(101)-oriented Ga2Sn2Bi surface (I4/mmm, #139), 3.8 Å thick film / MACE-MPA-0 (machine-learned potential) / specific surface energy: 0.48 J m⁻²
(100)-oriented Zr3SnN surface (Cmcm, #63), 5.1 Å thick film / DFT (LDA) (remark: doubtful: it includes the strain energy of another functional's geometry) / specific surface energy: 2.23 J m⁻²
LiTaO2 (P63/mmc), (11-20) surface, 7.2 Å film / DFT-HSE06 (remark: doubtful: it includes the strain energy of another functional's geometry) / specific surface energy: 2.38 J m⁻²
HfTaMn2 (P4/mmm), (110) surface, 6.5 Å film / BEEF-vdW (remark: doubtful: it includes the strain energy of another functional's geometry) / specific surface energy: 2.59 J m⁻²
(11-20)-oriented TaWC2 surface (P-6m2, #187), 7.4 Å thick film / PET-MAD-S 1.6 (machine-learned potential) / specific surface energy: 3.39 J m⁻²
(100)-oriented Rh8Pt surface (I4/mmm, #139), 8.1 Å thick film / DFT-PBEsol / specific surface energy: 2.84 J m⁻²
(11-20)-oriented Au2AgZn surface (R-3m, #166), 13.1 Å thick film / DFT-PBEsol / specific surface energy: 1.15 J m⁻²
(010)-oriented La6GeTe5 surface (C2/m, #12), 20.2 Å thick film / r2SCAN+rVV10 (remark: doubtful: it includes the strain energy of another functional's geometry) / specific surface energy: 0.83 J m⁻²
Co2PdNi4 (R-3m), (11-20) surface, 3.8 Å film / MACE-MPA-0 (machine-learned potential) / specific surface energy: 2.11 J m⁻²
Hf3Pd2NiGaAl2 (Amm2), (010) surface, 6.1 Å film / PET-OMat-S (machine-learned potential) / specific surface energy: 1.79 J m⁻²
(100)-oriented Na3GaI4 surface (I4/mmm, #139), 6.4 Å thick film / HSE12 (remark: doubtful: it includes the strain energy of another functional's geometry) / specific surface energy: 0.08 J m⁻²
(110)-oriented MgTiIrAl surface (F-43m, #216), 8.8 Å thick film / r2SCAN+SOC / specific surface energy: 1.89 J m⁻²
(010)-oriented NiCu2Sn4 surface (C2/m, #12), 10.3 Å thick film / DFT-HSE06 (remark: doubtful: it includes the strain energy of another functional's geometry) / specific surface energy: 0.85 J m⁻²
(100)-oriented Zn5Se2Te3 surface (Imm2, #44), 8.3 Å thick film / DFT-r2SCAN / specific surface energy: 0.32 J m⁻²
(001)-oriented Au3InGaSb surface (P21/m, #11), 8.1 Å thick film / DFT-HSE06 (remark: doubtful: it includes the strain energy of another functional's geometry) / specific surface energy: 0.56 J m⁻²
InSn (P-6m2), (11-20) surface, 4.9 Å film / DFT-r2SCAN (remark: doubtful: it includes the strain energy of another functional's geometry) / specific surface energy: 0.34 J m⁻²